formula; system; functional; remark; result
normal Si-Si bond close to the Si(001)/SiO2 interface in model 3; 1.6 Å into the Si from interface 1, total charge 0, reaction: Si-Si + HF → Si-F + H-Si; DFT (r2SCAN); "one path at one site in one model; an end point may not be fully relaxed; not checked against measurements"; "Ea,fwd 1.79 eV; reverse reaction barrier 2.03 eV; reaction energy ΔEr (EFS − EIS) -0.24 eV"
unsaturated bond on a Si atom bonded to three C atoms, close to the interface of SiO2 on the polar faces of 4H-SiC, model 2; 0.7 Å into the 4H-SiC from interface 1, the Si face, (0001), of 4H-SiC against SiO2, total charge 0, reaction: Si• + H2 → Si-H + H; RPBE; "one path at one site in one model; no saddle lies above both ends; the same calculation in HSE06 missed its lab check"; Ea,fwd 0.70 eV